First-principles data

W₃ZrS₆Te₂ (space group Imm2) by HSE06+D3(BJ) → density of states within about 0.4 eV of the Fermi energy 0.232 states/eV per atom
Zn₂GeTiP₄ (space group I4̄) by SevenNet-0 (machine-learned potential) → bulk elastic modulus 63 GPa
W-Fe-Pt compound WFe₂Pt (space group I4̄m2) by DFT-PBEsol → C33 391.2 GPa, C44 159.6 GPa, ν (Hill average) 0.302, isotropic aggregate V_P 5.243 km/s, transverse acoustic velocity v_T in polycrystalline form 2.794 km/s, Debye temperature (elastic) 396.2 K
Zr2Cd3Ga (space group Fmmm) by DFT-PBEsol → formation enthalpy -0.21 eV atom⁻¹
Pd2Co3Pt2Ni (space group I-4m2) by r2SCAN+rVV10 (remark: doubtful: the cells may differ in a second way, such as a distortion that only some of them made, so their differences needn't come from the stated change) → density of states within about 0.2 eV of the Fermi energy 1.013 states/eV per atom
In-Sn-Bi compound In₉SnBi₂ (space group P4/mmm) by DFT-PBEsol → cell volume per atom 26.8 Å³ per atom
zirconium cobalt silicide ZrCoSi (space group Pnma), +1.2% biaxial strain in the (010) plane by r2SCAN+rVV10 → density of states within about 0.4 eV of the Fermi energy 0.657 states/eV per atom, elastic strain energy 4.129 meV/atom, average in-plane stress (tensile positive) 3.696 GPa
Zr-Ti-Ir compound ZrTiIr₆ (space group Fm3̄m), -0.8% uniaxial strain along [001] by DFT-PBEsol → calculated E_g 0.00 eV
ytterbium silver mercury germanide Yb₃Ag₂HgGe₃ (space group Cm) by DFT-PBEsol → energy relative to the Amm2 ordering 3.011 meV/atom
Ta-Mo compound Ta₇Mo (space group Pmmm) by MACE-MPA-0 (machine-learned potential) → bulk elastic modulus 217 GPa
Ta-Cr-Os-Ru compound Ta₆CrOsRu₄ (space group Immm) by DFT-HSE06 → cell volume per atom 15.4 Å³ per atom
gadolinium lanthanum oxide GdLa₃O (space group P4/mmm) by LDA (VWN) → calculated E_g 0.00 eV
copper magnesium chloride Cu₂MgCl₄ (space group Aem2), at 1 GPa by GFN1-xTB (tight binding) (remark: doubtful) → harmonic average of the effective mass of holes over crystal directions 5.223 m_0
chalcopyrite ZnGeP₂, +2% uniaxial strain along [110] by DFT-HSE06 → mean lateral strain ε_lat -0.458 %
Pd-Ni-Zn compound Pd₃NiZn₂ (space group P4/mmm) by LDA (VWN) → density of states within about 0.2 eV of the Fermi energy 0.725 states/eV per atom, electron spin polarization in an energy window around E_F -43.40 %, max. atomic spin moment m_s 0.426 μB
Mo-Au compound MoAu₅ (space group P6̄2m), +2% biaxial strain in the (0001) plane by DFT (LDA) → magnetization M 0.07 μB/atom
HfZr2Pt4Ge4 (space group Immm), at 4 GPa by DFT-HSE06 → cell volume per atom 16.7 Å³ per atom
Pb₃Ge₃S₂Se₄ (space group P3̄m1) by DFT-PBEsol → D_calc 7.082 g/cm³, average nearest-neighbour interatomic distance 2.850 Å, length of lattice vector a 4.051 Å, c 20.12 Å, average nearest-neighbor distance at the 6-coordinate Ge site 2.802 Å
Cd₄Sn₄Se₇Te (space group Pmm2) by PET-OMat-S (machine-learned potential) → formation enthalpy -0.39 eV atom⁻¹
Pt2P (space group P4/mmm) by SCAN (remark: doubtful: it includes the strain energy of another functional's geometry) → formation enthalpy -0.30 eV atom⁻¹
yttrium fluoride YF₃ (space group Pmmn) by DFT-PBEsol → CBM effective mass 2.48 m_0
TaNbV2O6 (space group R3), spins ferromagnetic by BLYP → magnetization M 0.40 μB/atom
scandium copper nickel germanide ScCuNiGe₂ (space group I4̄m2) by MACE-MPA-0 (machine-learned potential) (remark: without LO-TO splitting) → top zone-centre optical mode 265 cm-1
Pt-Co-Al compound PtCo₃Al₄ (space group Im3̄m) by DFT (LDA) → magnetization M 0.11 μB/atom